{"formula": "3C-SiC", "sg": "F-43m", "case": "I on C's site, charge +1", "xc": "r2SCAN", "I-Si bond length (4 nearest Si atoms) [Å]": 2.44, "I–Si stretching force constant for the 4 nearest Si neighbors [eV/Å²]": 8.1}